Calculated properties

Compound & System & Functional & Remark & Result \\
\hline
thermal atomic layer deposition of rhodium from [Rh(C2H4)2(acac)] and (CH3)2NNH2 on the Rh(111) surface & doses: 10 Pa for 2 s then 100 Pa for 10 s, with 5 s purges, acac: acetylacetonate & a mean-field microkinetic model on r²SCAN+rVV10//rev-vdW-DF2 (worse than guessing on published processes) & this model missed its lab check; the model has no sink for the precursor's carbon, so any that stays limits growth; the slab's lower magnetic state isn't used; no growth of Rh, with solid C favoured; that may be false, as this functional puts deposition too far uphill; not yet steady & net growth per cycle of rhodium at a deposition temperature of 100 °C 0.00 atoms/nm² \\
RhSi thermal ALD with sequential Rh(CH2CHCH2)(CO)2, SiH4 and H2 pulses on Si-terminated RhSi(011) (MnP-type cell with b < a < c) & doses: 10 Pa for 2 s then 100 Pa for 10 s then 100 Pa for 10 s, with 5 s purges & a mean-field microkinetic model on RPBE//rev-vdW-DF2 (worse than guessing on published processes) & this model missed its lab check; growth from the precursor alone may be false; the model has no sink for the precursor's carbon, so any that stays limits growth; unlimited, CVD-like growth from an endless supply of gas, with solid C favoured & net growth per cycle of rhodium at a deposition temperature of 400 °C 22 atoms/nm²; net growth per cycle of silicon at a deposition temperature of 400 °C 30 atoms/nm² \\